The (N$_{O}$–C$_{O}$) defect complex in alpha-aluminum(III) oxide (charge +2, spin 1/2, about C1 symmetry, nucleus: O with 4 Al at 1.84 to 1.96 Å, 2.64 Å from the atom with the most spin) was studied in HSE06, where its smallest-magnitude principal value of the ¹⁷O hyperfine tensor equals -6.80 MHz, its intermediate-magnitude principal value of the ¹⁷O hyperfine tensor equals -6.95 MHz, its ¹⁷O HFC principal value A$_{ii}$ (greatest in magnitude) equals -19.7 MHz and its core-polarization contribution to the ¹⁷O isotropic hyperfine coupling constant equals 3.13 MHz.
Within harmonic transition-state theory on rev-vdW-DF2, NH$_{3}$* dissociation to NH$_{2}$* and H* on Ir(111) with 1.9 preadsorbed methylcyclopentadienyl groups per nm² (slab area 1.61 × 10⁻¹⁴ cm² per cell) (remark: this method missed its lab check on clean surfaces' barriers) is found to have a log10 of the forward rate coefficient in s⁻¹ at 200 °C of 4.0, a log10 of the forward rate coefficient in s⁻¹ at 300 °C of 5.5, a log10 of the forward rate coefficient in s⁻¹ at 400 °C of 6.6 and a log10 of the reverse rate coefficient in s⁻¹ per surface site at 300 °C, for unit coverages of the reacting species of 6.8.
O interstitial near the amorphous Al$_{2}$O$_{3}$/amorphous InGaZnO$_{4}$ interface (0.8 Å into the amorphous InGaZnO4 from interface 1, bonded to 1 O at charge +2, bonded to 1 Al + 1 Ga + 1 Zn at charge -2) was studied in HISS (remark: one site in one model; the same calculation in HSE06 missed its lab check), where its thermodynamic charge-state transition energy (+2/+1) measured from the valence band top of amorphous InGaZnO$_{4}$ equals 1.53 eV.
the breaking of the B-O bond in a cluster model of B$_{2}$O$_{3}$, B(OH)$_{2}$-OB(OH)$_{2}$, on reaction with HF$_{2}$⁻ in the aqueous phase (microsolvated by 3 extra waters, 1 mol/L etchant, associative route) was studied in DLPNO-CCSD(T)/CBS//B3LYP-D4 plus ωB97M-V/SMD solvation (remark: this method missed its lab check), where its ΔG$_{RC}$ relative to isolated reactants (T = 25 °C) equals 9.7 kJ mol⁻¹, its first transition-state free energy with respect to infinitely separated reactants (boron–fluorine bond formation and hydrogen transfer, 25 °C) equals 57.5 kJ mol⁻¹, its relative Gibbs energy of the intermediate adduct (25 °C, separated reactants taken as zero) equals 14.9 kJ mol⁻¹, its ΔG(separated reactants → TS2) for B–O bond cleavage with transfer of hydrogen at 25 °C equals 42.1 kJ mol⁻¹ and its Gibbs energy ΔG of the post-reactive complex relative to the reactants at infinite separation (25 °C) equals -11.8 kJ mol⁻¹.
A surface Hf atom (bonded to 6 O, and to Cl of the adsorbate; 1.8 Å below the adsorbate-free surface's top heavy atom; one of 3 alike) beside reacted ZrCl4 (split into Cl3Zr (on Hf and O) and Cl (on Hf)) on hydroxylated monoclinic HfO$_{2}$ ($\bar{1}$11) facet with 2.3 terminal OH and 2.3 μ-OH groups per nm² (at a coverage of 0.76/nm²) was studied in r2SCAN ΔSCF on r2SCAN+rVV10 geometries (remark: its lab check passed, but had no case like this; its calibration, in a metal, may not carry over; other products may be lower; less sure for a transition metal in a compound), where its Hf 4f7/2 core-electron binding energy (CEBE) from the adsorbate-free substrate's vacuum level on a scale anchored to one measured line equals 21.42 eV.
Within rev-vdW-DF2, the surface reaction CH$_{2}$CO_ads → CH$_{2}$_ads + CO_ads over Ni(111) (remark: this method missed its lab check) is found to have an activation barrier relative to the adsorbed reactant of 0.31 eV and a saddle-point energy with respect to the gaseous reactant of -1.09 eV.
the gas-phase dissociative electron attachment e⁻ + NiCl2(NCMe) → NiCl(NCMe) + Cl⁻ (NCMe: acetonitrile) was studied in r2SCAN-D4//ωB97X-D3(BJ) (remark: not checked against measurements), where its 0 K thermochemical limit for the reaction equals -0.42 eV.
Within rev-vdW-DF2//r2SCAN+rVV10, Mo(CO)6 adsorbed on a full inhibitor layer of butanoic acid (bound by nPrCOOH + NH2* → C4H7O2* + NH3; 4.3 per nm²) on a-Si$_{3}$N$_{4}$ with an areal density of 4.3 per nm² for NH$_{2}$ and 4.3 per nm² for NH (1.16 nm² of surface per supercell) (remark: not checked against measurements; one patch of a glass that a learned potential made; the slab has a lower form) is found to have an energy of molecular adsorption, with negative values meaning bound of -0.39 eV.
Within HSE06+rVV10 on r2SCAN+rVV10 geometries, one Y atom on free-standing pristine graphene (remark: the same calculation in r2SCAN+rVV10 missed its lab check) is found to have an E$_{bind}$ at the most favourable binding site, free-atom reference, positive when bound of 1.69 eV and a saddle-point energy for permeation relative to the free atom of 7.57 eV.
The band of the antisymmetric C-H stretch of CH2 bonded to two C (mixed with the antisymmetric C-H stretch of CH2 bonded to C and Si; one mode per cell) at the reacting site after the step O-H* + Si(nPr)(OMe)3 → O-Si(nPr)(OMe)2* + MeOH on amorphous SiO2 with 4.1 OH per nm² (1.5 nm² cell) was studied in PBEsol (remark: not checked against measurements; one small patch, and a learned potential made the glass; the product may have lower forms), where its infrared intensity I$_{⊥}$ (per cell, field perpendicular to the surface plane) equals 0.6 km/mol.
A Br atom (bonded to B, and to Cu of the surface; one of 3 alike) of intact adsorbed BBr3 on bare Cu(111) (coverage 1.14 per nm²) was studied in r2SCAN on r2SCAN+rVV10 geometries (remark: at best metastable, as a reacted form is lower), where its ground-state q$_{Bader}$(Br) equals -0.48 e, its Bader charge of Br with the core hole (hole charge included) equals 0.02 e and its increase in the adsorbate's Bader electron population with the core hole (an overestimate of the charge transfer) equals 0.61.
Within transition-state theory on r2SCAN+rVV10, the reaction CH3* + H* → CH4(g) (recombinative desorption) at neighbouring atoms of two dimers in one row (Si-CH3 and Ge-H) on otherwise H-covered Si(001)-2×1 (2.36 nm² cell) (remark: this method missed its lab check on barriers; a state with two lone dangling bonds may have a lower, spin-polarized form) is found to have a decadic logarithm of the kinetic constant for passing over the barrier, k in s⁻¹, at 400 °C of -6.9, a decadic logarithm of the kinetic constant for passing over the barrier, k in s⁻¹, at 600 °C of -2.3, a decadic logarithm of the kinetic constant for passing over the barrier, k in s⁻¹, at 800 °C of 0.6 and a decadic logarithm of the kinetic constant for passing over the barrier, k in s⁻¹, at 1000 °C of 2.6.